Simulation summary

MgZn2O3 (P3m1) (+0.75% biaxial strain in the (0001) plane) was studied in DFT (PBE), where its wavenumber of the lowest-lying optical phonon at the Brillouin zone centre (negative if imaginary) equals 77.75 cm⁻¹. MoSSe (P-6m2) was studied in DFT-LDA, where its wavenumber of the lowest-lying optical phonon at the Brillouin zone centre (negative if imaginary) equals 32.26 cm⁻¹. ZrLiSiAs (P4/nmm) was studied in SevenNet-l3i5 (machine-learned potential), where its wavenumber of the lowest-lying optical phonon at the Brillouin zone centre (negative if imaginary) equals 80.30 cm⁻¹. Within DFT (PBEsol), ZrSi7C8 (Pm) is found to have a wavenumber of the lowest-lying optical phonon at the Brillouin zone centre (negative if imaginary) of 104.5 cm⁻¹, a mean high-frequency relative permittivity of 9.094 and a n_∞ (orientational average) of 3.016. ordered In0.5Ga0.5N (P3m1) (+3.6% shear strain between [0001] and [1-100]) was studied in PET-OMat-S+D3(BJ) (machine-learned potential), where its wavenumber of the lowest-lying optical phonon at the Brillouin zone centre (negative if imaginary) equals 105.4 cm⁻¹. Within DFT (PBE), a sheet of ZrS2 is found to have a wavenumber of the lowest-lying optical phonon at the Brillouin zone centre (negative if imaginary) of 145.7 cm⁻¹. Within DFT (PBE), ordered CsI0.75Br0.25 (Im-3m) (at 1.5 GPa) is found to have a wavenumber of the lowest-lying optical phonon at the Brillouin zone centre (negative if imaginary) of 22.10 cm⁻¹, a mean high-frequency relative permittivity of 3.370, a n_∞ (orientational average) of 1.836 and a birefringence Δn (n_e − n_o) of 0.000. Within DFT (PBEsol), TiN (+3% biaxial strain in the (110) plane) is found to have a wavenumber of the lowest-lying optical phonon at the Brillouin zone centre (negative if imaginary) of 442.4 cm⁻¹. Within optB88-vdW, 2H-WTe2 (P63/mmc) is found to have a wavenumber of the lowest-lying optical phonon at the Brillouin zone centre (negative if imaginary) of 21.98 cm⁻¹. wurtzite CdTe was studied in SevenNet-l3i5 (machine-learned potential), where its wavenumber of the lowest-lying optical phonon at the Brillouin zone centre (negative if imaginary) equals 27.26 cm⁻¹. ZnO (+2% uniaxial strain along [1-100]) was studied in DFT-LDA, where its wavenumber of the lowest-lying optical phonon at the Brillouin zone centre (negative if imaginary) equals 89.81 cm⁻¹. ordered CdS0.75Se0.25 (P3m1) was studied in DFT (PBE), where its wavenumber of the lowest-lying optical phonon at the Brillouin zone centre (negative if imaginary) equals 29.49 cm⁻¹. Within DFT (PBE), LaYS3 (P3m1) is found to have a wavenumber of the lowest-lying optical phonon at the Brillouin zone centre (negative if imaginary) of 78.46 cm⁻¹. Within DFT (PBE), Nb2CN (Pmm2) is found to have a wavenumber of the lowest-lying optical phonon at the Brillouin zone centre (negative if imaginary) of 182.1 cm⁻¹. Lu6ZnInC2 (P4/mmm) was studied in PET-MAD-S 1.6 (machine-learned potential), where its wavenumber of the lowest-lying optical phonon at the Brillouin zone centre (negative if imaginary) equals 62.89 cm⁻¹. In6Sn (C2/m) was studied in MACE-MPA-0 (machine-learned potential) (remark: doubtful: it relaxed to a cell whose proportions differ from the given one's by over 8%), where its wavenumber of the lowest-lying optical phonon at the Brillouin zone centre (negative if imaginary) equals 12.77 cm⁻¹. Within DFT (PBEsol), K2TaNbO6 (P4/mmm) (+1% biaxial strain in the (110) plane) is found to have a wavenumber of the lowest-lying optical phonon at the Brillouin zone centre (negative if imaginary) of -178.1 cm⁻¹. Within DFT-LDA, Al2TeSe (R3m) is found to have a wavenumber of the lowest-lying optical phonon at the Brillouin zone centre (negative if imaginary) of 55.64 cm⁻¹. ordered PbSe0.5Te0.5 (P4mm) (-0.5% uniaxial strain along [001]) was studied in MACE-MPA-0 (machine-learned potential), where its wavenumber of the lowest-lying optical phonon at the Brillouin zone centre (negative if imaginary) equals -40.80 cm⁻¹. YAlO3 (R-3c) (+1% biaxial strain in the (0001) plane) was studied in DFT (PBEsol), where its wavenumber of the lowest-lying optical phonon at the Brillouin zone centre (negative if imaginary) equals 42.84 cm⁻¹. Within DFT (PBEsol), ScGa2AlO6 (R3) (-2.25% biaxial strain in the (0001) plane, other dimensions held) is found to have a wavenumber of the lowest-lying optical phonon at the Brillouin zone centre (negative if imaginary) of 184.2 cm⁻¹, a mean high-frequency relative permittivity of 4.147, a n_∞ (orientational average) of 2.036 and a birefringence Δn (n_e − n_o) of -0.044. Within r2SCAN meta-GGA, ordered Cd0.5Zn0.5O (R3m) is found to have a wavenumber of the lowest-lying optical phonon at the Brillouin zone centre (negative if imaginary) of 26.94 cm⁻¹. Bi2Te3 (R-3m) (+1.6% biaxial strain in the (0001) plane, other dimensions held) was studied in PET-OMAD-S+D3(BJ) (machine-learned potential), where its wavenumber of the lowest-lying optical phonon at the Brillouin zone centre (negative if imaginary) equals 42.91 cm⁻¹. Within MACE-MPA-0 (machine-learned potential), Ni3Cu3Sn2 (Pm) is found to have a wavenumber of the lowest-lying optical phonon at the Brillouin zone centre (negative if imaginary) of 77.60 cm⁻¹.